{"compound": "tetragonal LaCrO₄ (lanthanum chromate(V))", "space_group": "I4₁/amd, #141", "method": "r²SCAN+U", "wavenumber shift per unit pressure of the highest-lying mode [cm-1/GPa]": 6.2, "Grüneisen parameter γ_i of the highest-wavenumber mode": 0.77, "minimum mode Grüneisen parameter γ_min (ω ≥ 50 cm-1)": -9.5, "bulk modulus [GPa]": 109}
{"compound": "β-La2WO6", "space_group": "P212121", "system": "holes", "method": "HSE06", "remark": "The holes are so heavy that they may hop rather than move in bands, which the calculation assumes", "Seebeck coefficient α for a doping density of 1e+18/cm³ at 900 K [μV K⁻¹]": 824, "Seebeck coefficient α for a doping density of 1e+19/cm³ at 900 K [μV K⁻¹]": 626, "Seebeck coefficient α for a doping density of 1e+20/cm³ at 900 K [μV K⁻¹]": 428, "Seebeck coefficient α for a doping density of 1e+21/cm³ at 900 K [μV K⁻¹]": 231}
{"compound": "hexagonal vanadium diboride", "method": "r²SCAN", "phonon energy at which the cumulative resistivity at 77 K reaches 50% of its total [meV]": 32}
{"compound": "tetragonal AgGaGeS₄ (silver gallium germanium sulfide)", "space_group": "I-4, #82", "method": "r²SCAN", "atomic volume [Å³ per atom]": 22.7}